Compound & Space group & Method & Remark & Formation energy per atom [eV atom⁻¹] \\
\hline
AlAs5Ga6Sb2 & No. 8 & DFT-PBE & - & -0.29 \\
Bi4O4SeTe & No. 65 & PW91 & doubtful: it includes the strain energy of another functional's geometry & -0.92 \\
GaAlO3 & R3 & PBEsol+D3(BJ) & doubtful: it includes the strain energy of another functional's geometry & -2.54 \\
LaYAl2O6 & Imm2 & WC & doubtful: it includes the strain energy of another functional's geometry & -3.39 \\
Cr2N5Ti3 & No. 12 & DFT-PBEsol & - & -1.41 \\
LiPTe2 & No. 160 & PET-MAD-S 1.6 (machine-learned potential) & - & -0.23 \\
HfSSe & No. 160 & PET-OMat-S (machine-learned potential) & doubtful: it includes the strain energy of another functional's geometry & -1.25 \\
ordered In0.2Ga0.8Sb & No. 44 & SevenNet-l3i5 (machine-learned potential) & - & -0.13 \\
Co5MnPd2 & No. 156 & DFT (LDA) & doubtful & 0.09 \\
AlCZr2 MAX phase & No. 194 & DFT-PBE & - & -0.71 \\
As2Ba2Ni3P2 & No. 72 & DFT-PBE & - & -0.73 \\
Be2ClLaN2 & No. 187 & PET-MAD-S 1.6+D3(BJ) (machine-learned potential) & - & -1.00 \\
Ni3Pd & No. 225 & DFT-r2SCAN & - & 0.13 \\
Cd2InO2Sb & No. 139 & DFT-PBEsol & - & -0.60 \\
Se3TaTeW & No. 156 & DFT (LDA) & doubtful: it includes the strain energy of another functional's geometry & -0.54 \\
Sb3Ga3N4As2 & P3m1 & DFT (LDA) & - & 0.22 \\
Co5Sn4Zr18 & No. 6 & DFT-PBE & - & -0.37 \\
MnZn3SeTe3 & Amm2 & DFT-PBEsol & - & -0.33 \\
GeN2Zn & No. 156 & revPBE & - & 0.15 \\
H6Li2O10SSe & No. 1 & DFT-PBEsol & - & -1.30 \\
CMoTi & No. 119 & DFT-PBE & - & -0.43 \\
Co2PdSi3 & No. 99 & SevenNet-l3i5 (machine-learned potential) & doubtful: it relaxed to a cell whose proportions differ from the given one's by over 8% & -0.46 \\
Ag3PS4 & I-42m & PET-MAD-S 1.6+D3(BJ) (machine-learned potential) & - & -0.30 \\
ordered Ge0.5SiSn0.5C & No. 44 & DFT-PBEsol & - & 0.20 \\